Computed values

## rhombohedral Sc2PtB3C3Bi in #146
r2SCAN results
formation energy from the elements: -0.48 eV/atom

## monoclinic Tm5S7 in #12
r²SCAN+rVV10 results
formation energy from the elements: -2.41 eV/atom